{"compound": "Cs2HfS3", "space_group": "Cmcm, #63", "method": "r²SCAN+rVV10", "energy separation between the two highest valence bands [eV]": 0.05}
{"compound": "Sr5As2OS", "space_group": "P4/mmm", "method": "r²SCAN+rVV10", "energy separation between the two highest valence bands [eV]": 0.00}
{"compound": "C13H17NO2S", "space_group": "P-1, #2", "method": "r²SCAN+rVV10", "energy separation between the two highest valence bands [eV]": 0.00}
{"compound": "Pr4N2Se3", "space_group": "C2/c, #15", "method": "DFT (r2SCAN)", "energy separation between the two highest valence bands [eV]": 0.07}
{"compound": "AlSiAsS", "space_group": "P3m1", "method": "r²SCAN+rVV10", "energy separation between the two highest valence bands [eV]": 0.38}
{"compound": "ZnIn2Se4", "space_group": "Fd-3m, #227", "method": "r²SCAN+rVV10", "energy separation between the two highest valence bands [eV]": 0.00}
{"compound": "Li3ReH6", "space_group": "Cmc2_1, #36", "method": "DFT (r2SCAN)", "energy separation between the two highest valence bands [eV]": 0.07}
{"compound": "Cu2GaAlS4", "space_group": "I-42m, #121", "method": "DFT (r2SCAN)", "energy separation between the two highest valence bands [eV]": 0.00}
{"compound": "RbInP2S7", "space_group": "C2", "method": "r²SCAN+rVV10", "energy separation between the two highest valence bands [eV]": 0.22}
{"compound": "CaBeAsH", "space_group": "R-3m, #166", "method": "DFT (r2SCAN)", "energy separation between the two highest valence bands [eV]": 0.00}
{"compound": "Na6MgS4", "space_group": "P63mc", "method": "DFT (r2SCAN)", "energy separation between the two highest valence bands [eV]": 0.08}
{"compound": "Na2HgGeBr6", "space_group": "R3, #146", "method": "r²SCAN+rVV10", "energy separation between the two highest valence bands [eV]": 0.81}
{"compound": "K3Y3HfSe8", "space_group": "R-3m, #166", "method": "r²SCAN+rVV10", "energy separation between the two highest valence bands [eV]": 0.00}
{"compound": "LuZn3As3", "space_group": "P63/mmc", "method": "DFT (r2SCAN)", "energy separation between the two highest valence bands [eV]": 0.00}
{"compound": "TlErMgBr6", "space_group": "P-31c, #163", "method": "r²SCAN+rVV10", "energy separation between the two highest valence bands [eV]": 0.47}
{"compound": "Tl2AgNp3O12", "space_group": "R-3m, #166", "method": "DFT (r2SCAN)", "energy separation between the two highest valence bands [eV]": 0.39}
{"compound": "Na3OsH7", "space_group": "P4_2/mnm, #136", "method": "DFT (r2SCAN)", "energy separation between the two highest valence bands [eV]": 0.00}
{"compound": "NaBO2", "space_group": "R-3c, #167", "method": "DFT (r2SCAN)", "energy separation between the two highest valence bands [eV]": 0.19}
{"compound": "SrPbCdO2Br2", "space_group": "Cm, #8", "method": "DFT (r2SCAN)", "energy separation between the two highest valence bands [eV]": 0.62}
{"compound": "C11H10N2O2S2", "space_group": "P-1, #2", "method": "r²SCAN+rVV10", "energy separation between the two highest valence bands [eV]": 0.03}
{"compound": "SrAg2S2", "space_group": "P-3m1, #164", "method": "DFT (r2SCAN)", "energy separation between the two highest valence bands [eV]": 0.00}
{"compound": "CsYSnTe3", "space_group": "P2_1/m, #11", "method": "r²SCAN+rVV10", "energy separation between the two highest valence bands [eV]": 0.28}
{"compound": "Li3Sc2AlS6", "space_group": "C2/m, #12", "method": "DFT (r2SCAN)", "energy separation between the two highest valence bands [eV]": 0.01}
{"compound": "SrB2S4", "space_group": "Cc, #9", "method": "DFT (r2SCAN)", "energy separation between the two highest valence bands [eV]": 0.18}
{"compound": "NaTbP2S6", "space_group": "P-1, #2", "method": "DFT (r2SCAN)", "energy separation between the two highest valence bands [eV]": 0.06}
{"compound": "Ir(SH)Se", "space_group": "P3m1, #156", "method": "r²SCAN+rVV10", "energy separation between the two highest valence bands [eV]": 0.28}
{"compound": "C14H18Ag2Br4N2", "space_group": "P2_1/c, #14", "method": "r²SCAN+rVV10", "energy separation between the two highest valence bands [eV]": 0.00}
{"compound": "Na4MgH6", "space_group": "Cc, #9", "method": "DFT (r2SCAN)", "energy separation between the two highest valence bands [eV]": 0.06}
{"compound": "Na5TlBr6", "space_group": "C2/m", "method": "r²SCAN+rVV10", "energy separation between the two highest valence bands [eV]": 0.94}
{"compound": "KIBrF", "space_group": "R3m, #160", "method": "r²SCAN+rVV10", "energy separation between the two highest valence bands [eV]": 0.00}
{"compound": "RbKNa2S2", "space_group": "P4mm, #99", "method": "r²SCAN+rVV10", "energy separation between the two highest valence bands [eV]": 0.00}
{"compound": "K4NaCuAs2", "space_group": "P6_3/mmc, #194", "method": "r²SCAN+rVV10", "energy separation between the two highest valence bands [eV]": 0.00}